Crystal & Case & Method & Remark & Result \\
\hline
interstitial O at the Σ9 (221)[1-10] symmetric tilt grain boundary in fluorite CoSi2 & one solute per 1.27 nm² of boundary area & PBEsol & not checked against measurements & segregation energy from an interstitial site in bulk CoSi2 (negative if bound) (most stable site) -1.23 eV \\
interstitial hydrogen at the commensurate interface between Ru(0001) and silicon-terminated CoSi$_2$(111) & areal solute density 1/0.86 nm⁻², commensurate 7:13 surface cells, θ = 5.2°, ε(Ru) = 2%, 2% & r2SCAN & not checked against measurements; an idealized interface, with no sites tried inside the Ru & segregation energy from an interstitial site in bulk CoSi2 (negative if bound) (most stable site) -0.90 eV \\
interstitial H at the coincidence interface of Si-terminated CoSi2(111) with β-Si3N4(0001) & one solute atom per 0.49 nm², matched at 4:1 surface cells, rotated by 0°, Si3N4 strained by -1.2% and -1.2% & RPBE & not checked against measurements; an idealized interface, with no sites tried inside the Si3N4 & segregation energy from an interstitial site in bulk CoSi2 (negative if bound) (most stable site) -1.31 eV \\
interstitial H at the Si-terminated CoSi$_2$(111)/Si-terminated 3C-SiC(111) coincidence interface & lowest-energy interstitial position, area per solute 1.10 nm², commensurate at 9:13 surface cells, twist angle of 13.9°, in-plane strains of 1.5% and 1.5% in SiC & r2SCAN & not checked against measurements; an idealized interface, with no sites tried inside the SiC & segregation energy from an interstitial site in bulk CoSi2 (negative if bound) -1.13 eV \\
interstitial O at the coincidence interface of Si-terminated CoSi2(111) with bcc Ta(110) & areal solute density 1/1.22 nm⁻², commensurate 5:8 surface cells, θ = 24.7°, ε(Ta) = 0.5%, -1.5% & RPBE & not checked against measurements; an idealized interface, with no sites tried inside the Ta & segregation energy from an interstitial site in bulk CoSi2 (negative if bound) (most stable site) -2.59 eV \\
interstitial hydrogen at the commensurate interface between Ti(0001) and silicon-terminated CoSi$_2$(111) & areal solute density 1/0.86 nm⁻², commensurate 7:12 surface cells, θ = 10.9°, ε(Ti) = -2.2%, -2.2% & PBEsol & not checked against measurements; an idealized interface, with no sites tried inside the Ti; the partner has distorted; the interface was relaxed in a higher electronic state & segregation energy from an interstitial site in bulk CoSi2 (negative if bound) (most stable site) -1.64 eV \\